Calculated properties

amorphous InGaZnO4, reaction In-O + H2S → In-SH + H-O of one molecule with one In-O bond, at one 2.19 Å bond picked as typical, with the attacked In bonded to 6 O, and the leaving O to 4 In at angles of 108°, 112° and 139° to the bond by rev-vdW-DF2 on r2SCAN+rVV10 geometries (remark: not checked against measurements; a learned potential made the glass; other bonds change too; the search is unsure in glasses with a metal) => energy of the molecule beside the bond before it reacts (relative to the free gas and the empty glass) 2.53 eV
wz-Al0.75Sc0.25N with O impurities on 6.25% of anion lattice sites, compensated by vacancies on 2.08% of cation lattice sites, film orientation (0001), 0% biaxial strain, single quasi-random Al35Sc12N45O3 supercell, lowest unconstrained path located for switching 48 formula units by r2SCAN+rVV10 (remark: not checked against measurements) => switching barrier 72.3 meV per formula unit
NiSi2 (nickel disilicide) (Fm-3m), fluorite phase, (111)[11-2] shear deformation with the remaining strain components free to relax by r2SCAN meta-GGA => strain normal to the plane (at 1.4% shear strain) 0.0 %, strain normal to the plane (at 3.5% shear strain) 0.0 %, strain normal to the plane (at 7% shear strain) 0.2 %, strain normal to the plane (at 10.5% shear strain) 0.4 %, strain normal to the plane (at 14% shear strain) 0.6 %, strain normal to the plane (at 17.5% shear strain) 0.9 %
CuAu-I ordered In0.5Ga0.5As (P-4m2), vacant gallium site paired with substitutional tellurium on the arsenic site, In and Ga in alternate (001) planes (the real alloy is mostly random), charge -2, atom: As with 1 Ga at 2.43 Å and 2 In at 2.60 Å, 2.2 Å from the defect by r2SCAN meta-GGA => Bader charge of As (ground state) -0.54 e, change in the Bader charge of As (from the perfect crystal) 0.15 e
wz-Zn0.67Mg0.33O with Ce and compensating vacancies on 2.08% and 2.08% of the cation lattice sites, respectively, zero external stress, single Zn30Mg16CeO48 SQS cell, concerted ferroelectric switching via layered hexagonal geometry by r2SCAN+rVV10 (remark: not checked against measurements) => energy of the reversed state relative to the start, with the dopants left in place 0.8 meV per formula unit, spontaneous polarization (half the charge switched along c) 85.4 μC/cm²
α-germanium monoselenide (Pnma), substitutional palladium on the germanium site by r2SCAN+rVV10 => Bader charge of the Pd atom (defect charge 0) 0.07 e, Bader charge of the Pd atom (defect charge -1) 0.02 e, Bader charge of the Pd atom (defect charge -2) -0.08 e
NbSi2 (niobium disilicide) (P6222) by RPBE on rescaled r2SCAN geometries => formation energy -0.53 eV per atom; vs measured: formation enthalpy -32.1 kcal/mol (298 K)
Zn2SnO4 (P4122) with Ti on 3.12% of the Zn sites (7.7×10²⁰ cm⁻³), periodic array of neutral dopants, site beside 6 O, at the undoped r2SCAN lattice, no spin-orbit coupling by LAK on r2SCAN geometries (remark: not checked against measurements) => shift on doping of the lowest level into which the valence band edge splits (majority spin) -0.235 eV, spectral weight of the lowest level into which the valence band edge splits (majority spin) 7 %, shift on doping of the second-lowest level into which the valence band edge splits (majority spin) -0.005 eV, spectral weight of the second-lowest level into which the valence band edge splits (majority spin) 83 %
cleavage of Si-O in Si(OH)3-OC(O)CH3 (cluster model for deposited SiO2) by H3PO4, in water, associative attack at 1 molar etchant, with 3 more water molecules included explicitly by ωB97M-V/SMD//B3LYP-D4 (remark: this method missed its lab check) => Gibbs energy barrier at 25 °C (largest rise from the reactants or any minimum reached first) 36.6 kJ/mol, log10 of the Eyring rate per bond in s⁻¹ (25 °C, 1 mol/L of etchant) 6.4, log10 of the second-order Eyring rate constant per bond in L mol⁻¹ s⁻¹ (25 °C, dilute limit) 6.4
rutile germanium oxide, substitutional vanadium on the germanium site by r2SCAN with HSE06 band edges (remark: such peaks were too low in GaN; this method missed its lab check on levels) => emission peak if radiative (electron capture at charge +1) 1.70 eV
wz-Zn0.67Mg0.33O with Ge and compensating vacancies on 4.17% and 4.17% of the cation lattice sites, respectively, fully relaxed, single Zn28Mg16Ge2O48 SQS by r2SCAN+rVV10 => effective coordination number of Zn 3.9, mean bond length of Zn 1.968 Å, effective coordination number of Mg 4.0, mean bond length of Mg 1.962 Å, effective coordination number of Ge 3.9, mean bond length of Ge 1.771 Å
ZnSe (zinc(II) selenide), substitutional germanium on the zinc site, neutral charge state, defect density 1×10²⁰ cm⁻³ by PBEsol (partly with r2SCAN force constants) + T-matrix and Boltzmann transport (remark: the same calculation in r2SCAN missed its lab check; from a small supercell, whose images affect the defect strongly) => mean phonon-defect scattering rate from the force-constant change alone (0.5 THz) 0.86 ns⁻¹, mean phonon-defect scattering rate from the force-constant change alone (1 THz) 110 ns⁻¹, mean phonon-defect scattering rate from the force-constant change alone (1.5 THz) 66 ns⁻¹, mean phonon-defect scattering rate from the force-constant change alone (2 THz) 41 ns⁻¹, mean phonon-defect scattering rate from the force-constant change alone (3 THz) 13 ns⁻¹
clean 2×1-reconstructed Si(001) surface with one C impurity just beneath the reaction site, reaction PH3(g) → PH2* + H* (dissociative adsorption) at the two atoms of one dimer (bare Si and bare Si), lateral cell area of 2.36 nm² by r2SCAN+rVV10 (remark: the adsorbed state is at another site) => zero-point correction to the activation barrier (from the adsorbed state) -0.09 eV
bare p(2×2) buckled-dimer (100) surface of silicon modified by adding 1.7 HBr per square nanometer, recoil ejection of SiBr from the surface, surface-normal impulse toward the vacuum on all of SiBr, linked to the slab by 3 Si–Si bonds, its Si located 2.08 Å below the uppermost atom, 1.18 nm² cell at 0 K by r2SCAN+rVV10 on r2SCAN geometries (remark: the same calculation in r2SCAN missed its lab check on differences between elements' cohesive energies) => frozen-atom removal energy (to take neutral SiBr far away with every atom frozen) 6.60 eV
surface reaction HCHO_ads → CH2_ads + O_ads on Ir(111) with 7.8 × 10¹⁴ cm⁻² of preadsorbed Cl, lateral cell area: 1.03 nm² by harmonic transition-state theory on rev-vdW-DF2 (remark: this method missed its lab check on clean surfaces' barriers; the barrier may be too high, as the path starts above the reactants' lowest state; the search may have missed a lower arrangement of the layer; a lower path, on which other bonds change too, may exist) => log10 of the reaction probability per collision from the gas (300 °C, if the layer doesn't block it) -20.2
amorphous In-Ga-Zn oxide (In:Ga:Zn = 3:1:1), O atom (bonded to 1 In and 2 Ga at 1.96 to 2.11 Å), defect-free, quenched sample 8 by HSE06 on r2SCAN geometries (remark: such values missed their lab check; a learned potential made the glass) => quadrupole coupling C_Q of ¹⁷O 4.62 MHz
the first transition state in the aqueous cleavage of the Si-Si bond of SiH2(SiH3)-SiH3 (a cluster model of silicon) by OH⁻, 2 further explicit waters, etchant at 1 mol/L, associative path; at this point: Si-O forms by ωB97M-V/SMD//B3LYP-D4 => Si-Si Wiberg bond order (bond to the leaving group) 0.99, intrinsic atomic orbital charge on the central Si 0.30 e, intrinsic atomic orbital charge on the leaving Si 0.38 e, Si-O Wiberg bond order (forming bond) 0.17
amorphous mixed oxide of indium, gallium and zinc in the atomic proportions 2:3:1, In atom (with a share of the trapped electrons; neighbours O at 2.11, 2.14, 2.16 and 2.24 Å; nearest metal In at 2.75 Å; 4.32 Å from the defect) at interstitial H (charge -1; as a hydroxyl; nearest metals Ga at 2.5 Å, In at 2.7 Å, Ga at 2.9 Å, In at 2.9 Å and Ga at 3.1 Å) by r2SCAN ΔSCF (remark: not checked against measurements; a learned potential made the glass; metals trap two of the electrons, and in HSE06 such forms are almost never as stable as charge +1; without the cell's charged background, about 0.2 eV higher per unit of positive charge) => core-level In 3d binding-energy shift (relative to its element's mean in the defect-free film) -0.32 eV
adsorbate-free Cu (111) facet, C atom (bonded to 3 H and O; one of 3 alike) of intact adsorbed Si(nPr)(OMe)3, adsorbate coverage of 0.67 per nm² by RPBE ΔSCF on r2SCAN+rVV10 geometries (remark: not checked against measurements) => core-level C 1s binding-energy shift (relative to C bonded to 3 H and O in gaseous Si(nPr)(OMe)3, a mean over 3 such atoms, after adding the adsorbate-free surface's work function) -0.90 eV
six-coordinate site of α-AlF3(01-12), reaction Al(OH)* + F* + H2O(g) → Al(OH)2* + HF(g) at a top Al atom (originally bonded to 6 F), A = 1.92 nm² per surface cell by r2SCAN+rVV10 (remark: not checked against measurements) => reaction energy of the ligand's uptake 0.14 eV
gas-phase ion-pair formation e⁻ + MgPhCl → MgPh⁺ + Cl⁻ + e⁻ by ωB97M-V//ωB97X-D3(BJ) (remark: not checked against measurements) => thermochemical threshold energy at 0 K 7.84 eV
zircon (ZrSiO4), substitutional fluorine on the oxygen site paired with substitutional fluorine on the oxygen site, charge +1, spin 1/2, about C2 symmetry, nucleus: Zr with 6 O at 2.14 to 2.33 Å and 2 F at 2.32 Å, with the most spin by DD-PBE0 on HSE06 geometries (remark: this charge is never the stable one) => net spin on the atom (in its Voronoi cell) 0.741 electrons
MgO (magnesia), hydrogen in an interstitial position paired with substitutional titanium on the magnesium site, lowest-energy structure taken separately for each charge by r2SCAN meta-GGA (remark: not checked against measurements) => transition level above valence band (0/-1) 4.88 eV, pressure coefficient of the transition level's height above the valence band (0/-1) 29 meV/GPa, pressure coefficient of the transition level's depth below the conduction band (0/-1) 32 meV/GPa
α-In2Se3-type Ga2Te3 bilayer with the fourfold sides facing outward, sliding AbBcA BaCcB → AbBcA CbAaC, sites labeled bottom to top, uppercase for anions and lowercase for cations by r2SCAN+rVV10 (remark: not checked against measurements) => magnitude of the electrostatic potential step across a lone α-In2Se3-type Ga2Te3 layer on this lattice 0.88 V
gallium zinc oxide (amorphous, 2 Ga per 1 Zn), O atom (bonded to 3 Ga; 2.45 Å from the defect) at an O vacancy holding one H (charge -1; as H on metal; the missing O was bonded to 3 Ga; nearest metals Ga at 1.5 Å, Ga at 1.7 Å, Ga at 2.1 Å, Zn at 3.6 Å and Ga at 3.6 Å) by LAK on r2SCAN geometries (remark: such values missed their lab check; a learned potential made the glass; metals trap two of the electrons) => quadrupole coupling C_Q of ¹⁷O 4.87 MHz
gaseous PdCp2, name: bis(cyclopentadienyl)palladium by binary-encounter-Bethe (BEB) theory on G0W0 levels//ωB97X-D3(BJ) (remark: not checked against measurements; a ground state's spin is unsure) => total electron-impact ionization cross section at 8 eV 0.444 Å², total electron-impact ionization cross section at 10 eV 1.70 Å², total electron-impact ionization cross section at 12 eV 3.65 Å², total electron-impact ionization cross section at 15 eV 7.46 Å², total electron-impact ionization cross section at 20 eV 14.1 Å², total electron-impact ionization cross section at 30 eV 23.5 Å²
amorphous Ga-Zn oxide (Ga:Zn = 1:5), Ga atom (bonded to 4 O; 3.22 Å from the defect) at an O vacancy (charge 0; the missing O was bonded to 4 Zn; nearest metals Zn at 1.6 Å, Zn at 1.7 Å, Zn at 1.9 Å, Zn at 2.4 Å and Zn at 3.1 Å) by r2SCAN meta-GGA (remark: such values missed their lab check; a learned potential made the glass) => quadrupole coupling C_Q of ⁷¹Ga 11.2 MHz, field-gradient asymmetry η 0.60
ZrF4 (bulk) (C2/c), etch reaction ZrF4(s) + 4 CH3COOH(g) → Zr(CH3COO)4(g) + 4 HF(g) by RPBE//r2SCAN+rVV10 (remark: only r2SCAN+rVV10 has a lab check's verdict) => overall reaction energy per atom removed 1.91 eV
heavily tin-doped GaN (P63mc, 6.25% of the nitrogen replaced, 2.7×10²¹ dopant atoms/cm³), periodically repeated neutral dopants, lattice constants fixed at the undoped r2SCAN values, no SOC by LAK on r2SCAN geometries (remark: not checked against measurements; one dopant per cell can't show mixed charge states) => number of free carriers per dopant in the host's bands 0.00
a-Si3N4 with F and NH (rearranged structure), one impact of a neutral 50 eV Ar atom, 30° off-normal incidence, trajectory 1.59 Å from H 1.0 Å beneath the top and 1.66 Å from N 1.8 Å beneath the top, 0 K substrate, at the instant the projectile feels the largest force by r2SCAN molecular dynamics (remark: one trajectory, not a mean; a learned potential made the glass) => force on the projectile 34.8 eV/Å, distance from the projectile to the nearest N atom 1.51 Å, kinetic energy of the projectile 19.55 eV
otherwise clean GaSb(110) surface, reaction Al(CH3)2* → AlCH3* + CH3* (decomposition of an adsorbed fragment; the group's CH3 moves to a surface Ga atom that is bonded to its site, and its Al atom bonds to a surface Ga atom that is bonded to its site) at two bonded surface atoms (Ga-CH3 and Sb-Al(CH3)2), lateral cell area of 1.58 nm² by r2SCAN+rVV10 (remark: the surface rearranged as it relaxed) => length of the new C-Ga bond in the product 1.99 Å, Al-Ga distance in the product between the atoms that were meant to bond 2.92 Å
(V_O + Cl) complex near the interface of a HfO2/SiO2 stack on a Si(001) substrate, a-SiO2, 0.1 Å from interface 1 = upper Si(001) surface in contact with SiO2 by r2SCAN meta-GGA (remark: one site in one model; one charge is only metastable; the passivant doesn't stay bonded at the defect; its rebonding leaves an atom further out short of a bond; the same calculation in HSE06 missed its lab check) => transition level above valence band of Si (+1/0) -0.01 eV